First-principles data

formula & space group & system & method & remark & result \\
\hline
wurtzite GaN with In on 16.7% of the cation sites & - & (0001) film at -2% biaxial strain, one quasi-random Ga40In8N48 cell, single domain & r2SCAN+rVV10 & not checked against measurements & stiffness coefficient C11 361 GPa; stiffness coefficient C12 160 GPa; stiffness coefficient C13 109 GPa; stiffness coefficient C33 405 GPa; stiffness coefficient C44 82 GPa \\
Cu & Fm-3m & oxygen interstitial at an edge dislocation with Burgers vector b = 1/2⟨110⟩, slip vector 1/2⟨110⟩ on (111), line sense along ⟨112⟩, one defect per 8.7 Å of dislocation length & DFT (PBEsol) & - & dNN(O) at the dislocation core 1.95 Å; q_Löwdin(O) at the dislocation core -1.06 e; distance of the lowest-energy site from the dislocation core centre 5.6 Å; excess Voronoi cell volume at its preferred segregation site in the solute-free core 4.5 % \\
parallel bilayer of CdI2-type CaCl2 on InSe with its upper layer shifted 1/6 of the cell's long diagonal from AbbA AbC stacking & - & sites lettered from the bottom, anions in capitals, strained to a common lattice, AbbA BcA is at 1/3 & r2SCAN+rVV10 & not checked against measurements & energy measured from the AbbA BcA stacking sequence 44.21 meV per unit cell; interlayer distance between facing atomic planes 3.532 Å; electrostatic potential step Δφ across the slab (vacuum above minus below) 64.7 mV \\
an O vacancy in amorphous In-Ga-Zn oxide (In:Ga:Zn = 10:1:1) & - & 177-atom sample no. 3 & HSE06 (relaxed in HSE06) & a learned potential made the glass; not checked against measurements; the RPA puts such levels lower in energy; corrected for the glass's own relaxation & depth of the thermodynamic transition level ε(+2/0) below the CBM, using the most stable site for each charge -0.69 eV \\
InGaZnO4 (amorphous) & - & O atom (bonded to 2 In and 1 Ga; 3.88 Å from the defect) at an O vacancy holding one H (charge +1; as H on metal; the missing O was bonded to 1 Ga and 2 Zn; nearest metals Ga at 1.7 Å, Zn at 2.2 Å, Zn at 2.3 Å, Ga at 3.2 Å and Ga at 3.4 Å) & DFT (r2SCAN) & not checked against measurements; a learned potential made the glass; without the cell's charged background, about 0.2 eV higher per unit of positive charge; with the core hole its sign may differ & O 1s binding energy shift in the initial-state approximation, relative to the O mean in the pristine film -0.42 eV; initial-state O 1s core-level shift (CLS) from the same atom's binding energy in the pristine structure 0.10 eV \\
α-Al2O3 & R-3c & nitrogen interstitial, energetically preferred configuration in each charge state & DD-r2SCAN & not checked against measurements & lowest principal value of the elastic dipole tensor for q = -1, EF = E_VBM (positive = expansive) 8.5 eV; elastic dipole tensor, middle principal component, q = -1, EF at VBM, positive if the defect expands the lattice 16.1 eV; maximum principal elastic dipole, charge -1, EF − E_VBM = 0 (positive for expansion) 25.3 eV \\
acid hydrolysis of the Si–N bond in the silicon nitride cluster model Si(NHSiH3)2F-NHSiH3 by H3O⁺ in aqueous solution & - & extra explicit waters: 3, etchant: 1 M, mechanism: associative & ωB97M-V/C-PCM//B3LYP-D4 & this method missed its lab check & free energy of the pre-reaction complex with respect to the isolated reactants at 25 °C 40.6 kJ mol⁻¹; G(TS1) − G(separated reactants) for Si–O formation at 25 °C 43.8 kJ mol⁻¹; Gibbs free energy of the first intermediate (adduct) relative to the separated reactants at 25 °C 23.9 kJ mol⁻¹; ΔG(separated reactants → TS2) at 25 °C (H transfer) 46.6 kJ mol⁻¹; G(INT2, adduct) − G(separated reactants) at 25 °C 32.7 kJ mol⁻¹; Gibbs free energy change at 25 °C from the isolated reactants to the third transition state (transfer of hydrogen) 41.8 kJ mol⁻¹ \\
reactant adduct in the vapor-phase ligand-exchange step RhF6 + Si2H6 → RhHF5 + SiH3SiH2F & - & on the quartet potential energy surface & ωB97X-D3(BJ) & - & scissile Rh–F bond distance 2.08 Å; MBO of the Rh–F bond that breaks in the reaction 0.30; scissile Si–H bond distance 1.47 Å; MBO of the Si–H bond that breaks in the reaction 0.94; d(Rh–H) for the bond formed by the reaction 3.55 Å; Rh-H MBO (bond formed on reaction) 0.00 \\
a-InGaZnO (In:Ga:Zn = 2:3:1) with one O atom replaced by N & - & on a threefold-coordinated O site with Ga (1.84, 1.87 Å) and In (2.07 Å) neighbors in the pristine host & hybrid DFT (HSE06) & a learned potential made the glass; not checked against measurements, and a related check on crystals missed; a single hole may be bound too weakly; one site in one model & trap depth Ec − Et (+1/0) 1.67 eV; trap depth Ec − Et (0/-1) 1.05 eV; trap level Et − Ev (+1/0) 1.02 eV; trap level Et − Ev (0/-1) 1.64 eV \\
amorphous phase of GeO2 & - & reaction Ge-O + HF → Ge-F + H-O of one molecule with one Ge-O bond, at one 1.76 Å bond picked as typical, with the attacked Ge bonded to O at 1.75, O at 1.76, O at 1.77 and O at 1.77 Å, and the leaving O to 2 Ge at an angle of 126° to the bond & r2SCAN on r2SCAN+rVV10 geometries & not checked against measurements; a learned potential made the glass & ΔE(free molecule + empty glass → pre-reaction complex) -0.46 eV \\
beta-Ga2O3 & - & gold-for-gallium substitution, Ga_oct site, charge state +2, n_def = 1 × 10²⁰ cm⁻³, scattering by free carriers not included & HSE06 (partly with r2SCAN force constants) + T-matrix and Boltzmann transport & the same calculation in r2SCAN missed its lab check on dopants that give free carriers; the defect's scattering is probably a little low; the longest shear waves are probably too slow & average defect scattering rate of 1 THz phonons from the force-constant difference alone 0.22 ns⁻¹ \\
Si2H6(a) + Cl(a) → SiH3SiH2(a) + HCl(a) on NbSi2(10-12) (Si-terminated) & - & - & rev-vdW-DF2 & this method missed its lab check & activation energy Ea (reference: reactants adsorbed separately) 1.29 eV \\
neutral O atom interacting with a neutral Sr atom in vacuum & - & lowest electronic state found, head-on collision, vs. center-of-mass energy & scalar-relativistic Hartree-Fock & not checked against measurements & r_min(E = 3 eV) 1.491 Å; r_min(E = 10 eV) 1.295 Å; r_min(E = 30 eV) 1.081 Å; r_min(E = 100 eV) 0.851 Å; r_min(E = 300 eV) 0.646 Å; r_min(E = 1000 eV) 0.4282 Å \\
O-loss channel forming CH2⁻ in DEA to gaseous HCHO & - & - & B2GP-PLYP-D3(BJ)//ωB97X-D3(BJ) & not checked against measurements & 0 K thermochemical limit for the reaction 7.00 eV \\
H-terminated Si(111) (one H per surface Si) after addition of 2.6 HF per nm² & - & recoil ejection of SiF3 from the surface, recoil group: whole SiF3, direction: outward normal, surface attachment: 1 Si-Si bond, depth of group's Si below highest atom: 0.65 Å, cell: 1.15 nm², temperature: 0 K & PBEsol on r2SCAN geometries & the same calculation in r2SCAN missed its lab check on differences between elements' cohesive energies & unrelaxed removal energy of neutral SiF3 (all atoms fixed) 3.33 eV \\
gaseous Al(CH2CHCH2)Cl2 & - & 10 Pa mixed with 100 Pa of N2 & unimolecular rate theory on ωB97M-V//PBE0-D3(BJ) & this method missed its lab check on main-group rates & lg(k_upper / s⁻¹) at 100 °C, one-step unimolecular decomposition, sum over channels -14.2; lg(k_upper / s⁻¹) at 200 °C, one-step unimolecular decomposition, sum over channels -8.5; lg(k_upper / s⁻¹) at 300 °C, one-step unimolecular decomposition, sum over channels -4.8; lg(k_upper / s⁻¹) at 400 °C, one-step unimolecular decomposition, sum over channels -2.1; temperature for an upper-limit total one-step unimolecular decomposition rate of 0.01 s⁻¹ 405 °C \\
zincite (ZnO) & - & phosphorus-for-oxygen substitution, charge state -1 & DFT (r2SCAN) & such values missed their lab check & initial-state contribution to the O 1s XPS binding-energy shift from the pristine crystal, averaged over 3 atoms 3.3 Å from the defect centre -0.50 eV; mean O 1s BE shift vs. defect-free bulk in the initial-state approximation (3 atoms 3.4 Å from the defect centre, lower-valued of 2 groups at this distance) -0.51 eV; mean O 1s BE shift vs. defect-free bulk in the initial-state approximation (4 atoms 3.4 Å from the defect centre, higher-valued of 2 groups at this distance) -0.45 eV \\
transition structure for the gas-phase addition of HfI4 to the OSiH2OSiH2OSiH2 ring to form Hf(OSiH2OSiH2OSiH2I)I3 & - & singlet path; second reactant: a molecular model of a siloxane ring of three Si; surface modeled: silica & ωB97X-D3(BJ) & - & absolute frequency of the imaginary mode 80 cm^-1; sum of Hirshfeld charges on the atoms of the first reactant 0.13 e \\
indium zinc oxide (amorphous, 1 In per 5 Zn) & - & O atom (neighbours Zn at 1.96 Å (which has 4 O), Zn at 1.98 Å (4 O), Zn at 2.13 Å (4 O), In at 2.17 Å (5 O); 2.84 Å from the defect) at an O vacancy (charge 0; the missing O was bonded to 4 Zn; nearest metals Zn at 1.7 Å, Zn at 1.9 Å, Zn at 2.1 Å, Zn at 2.8 Å and Zn at 2.9 Å) & r2SCAN ΔSCF & not checked against measurements; a learned potential made the glass; it may ionize in a larger cell & ΔEB(O 1s) with respect to the pristine-film O average 0.16 eV \\
SiI3OH adsorbate on the silicon-terminated (112) face of tetragonal-phase WSi2 & - & - & rev-vdW-DF2 & - & minimum adsorbate–surface I–Si distance 3.00 Å; d(O–H) in the adsorbate 0.99 Å; d(O–Si) in the adsorbate 1.63 Å; max. Si-I bond length (adsorbate) 2.52 Å \\
the gas-phase dissociation Mo(MeCp)(CO)(NO)⁺ → Mo(CO)(NO) + MeCp⁺ & - & - & ωB97M-V//ωB97X-D3(BJ) & not checked against measurements; the double hybrid and the other functionals disagree; a ground state's spin is unsure & 0 K dissociation energy 5.64 eV \\
amorphous In2O3 & - & O atom (bonded to 3 In at 2.10 to 2.13 Å), defect-free, quenched sample 4 & DFT (r2SCAN) & such values missed their lab check; a learned potential made the glass & C_Q(¹⁷O) 4.82 MHz; ηQ 0.15 \\
gas-phase reaction Co(MeCp)(C2H4)2 + NH3 → Co(NH2)(C2H4)2 + MeCpH & - & - & ωB97M-V//PBE0-D3(BJ) & not checked against measurements; spin-contaminated; the products need a change of spin; the barrier from the reactants' complex may be much higher & enthalpy of activation at 298 K (one step, relative to separated reactants) 186.3 kJ mol⁻¹; one-step Gibbs free energy barrier at 298 K and 1 bar relative to the separated reactants 223 kJ mol⁻¹; one-step Gibbs free energy barrier at 500 K and 1 bar relative to the separated reactants 249 kJ mol⁻¹; one-step Gibbs free energy barrier at 700 K and 1 bar relative to the separated reactants 274 kJ mol⁻¹ \\
a free-standing (111) film of 8 cation layers cut from polar orthorhombic (Pca21) HfO2 & - & polar axis c, bare & r2SCAN+rVV10 & not checked against measurements & polar displacement at the film center normalized to the bulk value (along the bulk polar direction) 75 %; magnitude of the in-plane cation off-centering relative to the anions at the slab center 0.220 Å; relative cation–anion displacement at the centre of the film (positive for cations shifted towards the positive surface) 0.063 Å \\